Calculated properties

Formula, Symmetry, Case, Functional, Nearest-neighbor distance averaged over all atoms [Å], Shortest Ir–neighbor distance in the first coordination shell [Å], Largest Ir–ligand distance in the first coordination shell [Å]
rhombohedral Al4CuIr2, R-3m, under +2.25% shear between [1-100] and [11-20], DFT-r2SCAN, 2.497, 2.466, 2.910